DFT results

InGeTe in R-3m by r2SCAN+rVV10 => E_form -0.3 eV atom⁻¹
Zr3V5Si in C2/m, #12 by DFT (r2SCAN) => E_form -0.2 eV atom⁻¹
Sr3Al2O6 in R3c, #161 by hybrid DFT (HSE06) => E_form -3.0 eV atom⁻¹ [expt.: Sr3Al2O6 (Pa-3): formation enthalpy = -3544.7 kJ/mol (298 K)]
Li2Zn3Ge3O4N4 in P222_1, #17 by hybrid DFT (HSE06) => E_form -1.1 eV atom⁻¹
Ni6Si2B in P-62m, #189 by DFT (r2SCAN) => E_form -0.5 eV atom⁻¹
SmHgW2O8 in P-1, #2 by r2SCAN+rVV10 => E_form -2.5 eV atom⁻¹
K3FeO4 in P2_12_12_1, #19 by r2SCAN+U => E_form -1.5 eV atom⁻¹
IrZnGa2 in P4_2nm, #102 by DFT (r2SCAN) => E_form -0.4 eV atom⁻¹
MgZn2O3 in Immm, #71 by DFT (r2SCAN) => E_form -2.0 eV atom⁻¹
LiScIrAs in F-43m, #216 by DFT (r2SCAN) => E_form -0.8 eV atom⁻¹
MgSc2WN4 in P63/mmc by DFT (r2SCAN) => E_form -1.5 eV atom⁻¹
Gd4W4SiO20 in I4_1/a, #88 by DFT (r2SCAN) => E_form -3.0 eV atom⁻¹
TaNiGa in F-43m by DFT (r2SCAN) => E_form -0.4 eV atom⁻¹
Nb13Ge3 in Fm-3 by DFT (r2SCAN) => E_form -0.3 eV atom⁻¹
AgMgF5 in C2/c by r2SCANh => E_form -2.3 eV atom⁻¹
Lu5RhAu9 in I4mm, #107 by DFT (r2SCAN) => E_form -0.9 eV atom⁻¹